Task: estimate the TPSSh result for orthorhombic HfSn$_2$GeO$_8$ (space group Cmm2, No. 35).
Answer: computed band gap E$_g$ 3.01 eV

Q: What does PET-OMat-S (machine-learned potential) give for trigonal In$_2$Al$_4$AsSb$_5$ (space group P3m1, No. 156)?
A: The volume is 31.0 Å^3/atom.

Q: What does r2SCAN+D3(BJ) give for trigonal selenium (P = 4 GPa) (remark: doubtful: two programs disagree under rev-vdW-DF2)?
A: The mean nearest-neighbour (NN) spacing is 2.407 Å, the minimum distance from Se to its nearest neighbors is 2.407 Å and the distance from Se to its farthest first-shell neighbor is 2.407 Å.

Q: What does HSE06+D3(BJ) give for monoclinic In$_3$GaSb$_4$Se$_4$ (space group Cm, No. 8)?
A: The electron band mass is 0.36 mₑ.

Q: What does DFT (r2SCAN) give for tetragonal Cs$_2$TlVSe$_4$ (space group I$\bar{4}$2m, No. 121) (ε = -2.25% along [110], all other strain components zero)?
A: The E$_{strain}$ is 1.274 meV/atom and the σ (uniaxial, tension positive) is -0.516 GPa.

Task: estimate the hybrid DFT (HSE06) result for trigonal NbGaF$_6$ (space group P312, No. 149) (ε$_{biax}$ = +1.6% in the (0001) plane, all other strains zero).
Answer: computed band gap E$_g$ 4.32 eV

Q: What does DFT-PBEsol give for Sr2HfAlO6 (space group Fm-3m)?
A: The bulk modulus B is 165 GPa.

Task: estimate the HLE17 result for orthorhombic ordered Sc$_{0.5}$In$_{0.5}$N (space group Pmmn, No. 59).
Answer: computed minimum vertical band gap 2.107 eV

Q: What does DFT (LDA) give for tetragonal AgGa$_2$BiTe$_2$ (space group I$\bar{4}$m2, No. 119) (remark: without LO-TO splitting)?
A: The highest Γ-point phonon frequency is 215 1/cm.

Q: What does DFT (LDA) give for SbGaSe2Te (space group Cm)?
A: The DOS within ~0.2 eV of E$_F$ is 0.074 states/eV per atom.

Task: estimate the OFR2 result for BaSr4 (space group R-3m).
Answer: volume 55.0 Å^3/atom

Q: What does DFT (r2SCAN) give for tetragonal digallium tritelluride (Ga$_2$Te$_3$) (space group I4$_1$md, No. 109)?
A: The volume is 35.7 Å^3/atom.